DFT results

DFT (PBEsol) predicts that tetragonal MnZrGe (space group I4/mmm) (+2.25% uniaxial strain along [001]) has a lattice parameter a of 3.730 Å, a lattice parameter c of 13.85 Å, a density of 7.541 g cm⁻³, a mean nearest-neighbour (NN) spacing of 2.575 Å, a shortest bond length from Zr to its first coordination sphere of 2.727 Å and a longest Zr–neighbour distance in the first coordination sphere of 3.005 Å.

DFT (r2SCAN) predicts that tetragonal AlNi5Co (space group I4mm) has a lattice parameter a of 2.534 Å, a lattice parameter c of 23.79 Å, a density of 8.248 g cm⁻³ and a mean nearest-neighbour (NN) spacing of 2.458 Å.